Computed values

PBE predicts that Ba2O6TiZr [P4/mmm, No. 123] has a cell parameter a of 5.823 Å, a length of lattice vector c of 4.154 Å, a ρ of 6.010 g/cm^3, an average nearest-neighbor distance ⟨dNN⟩ of 2.203 Å and a mean separation ⟨d⟩ between titanium and its 6 closest neighbors of 2.022 Å.
PBEsol predicts that N substituting for C (site 4 of 5) in SnSi4C5 [R3m] (1 in 15) has a cell parameter a of 3.171 Å, a length of lattice vector c of 39.02 Å, an average nearest-neighbor distance at the 4-coordinate dopant site of 1.936 Å and a ΔV/V (per-atom volumes) of -0.630 %.
PBE+D3(BJ) predicts that Bi replacing W in MoS2Te2W [P3m1, No. 156] (site fraction 1/4) has a cell parameter a of 3.383 Å, a length of lattice vector c of 13.00 Å, an average nearest-neighbor distance at the 6-coordinate dopant site of 2.865 Å and a ΔV/V (per-atom volumes) of 4.191 %.
rev-vdW-DF2 gives WNbSe3Te [P3m1] a cell parameter a of 3.436 Å and a length of lattice vector c of 13.11 Å.